Computed values

1. gas-phase reaction Y(dmp)3 → Y(dmp)2 + dmp, dmp: 3-dimethylaminopropyl: PBE0-D3(BJ) Y-C bond length to the leaving ligand in the reactant 2.439 Å, Y-N bond length to the leaving ligand in the reactant 2.708 Å, total Wiberg-Mayer bond order to the leaving ligand 0.84, Q$_{Bader}$(L), L = leaving ligand, reactant geometry -0.70 e, unrelaxed electronic dissociation energy 392 kJ mol⁻¹
2. the gas-phase reaction Y(nPr)3 → Y(nPr)2 + nPr: PBE0-D3(BJ) Y-C bond length to the leaving ligand in the reactant 2.350 Å, total Wiberg-Mayer bond order to the leaving ligand 0.71, relaxed force constant of the dissociating bond 145 N/m, Q$_{Bader}$(L), L = leaving ligand, reactant geometry -0.65 e, unrelaxed electronic dissociation energy 316 kJ mol⁻¹
3. the gas-phase reaction YCl3(CO) → YCl3 + CO: PBE0-D3(BJ) Y-C bond length to the leaving ligand in the reactant 2.606 Å, total Wiberg-Mayer bond order to the leaving ligand 0.38, relaxed force constant of the dissociating bond 48 N/m, Q$_{Bader}$(L), L = leaving ligand, reactant geometry 0.03 e, unrelaxed electronic dissociation energy 65 kJ mol⁻¹